Simulation summary

Crystal	Symmetry	Case	Method	Result
LaPd2Cd3	P6/mmm, #191	(21-31) facet	PBEsol	surface energy per unit area 1.01 J/m^2
BaLaCu2O6	Fm-3m, #225	(211) facet	r²SCAN	surface energy per unit area 1.17 J/m^2
ZnPtO3	R-3, #148	-	r²SCAN	magnetization M 0.00 μB per atom
Ba2AgBi	Fm-3m, #225	-	HSE06	calculated band gap 0.29 eV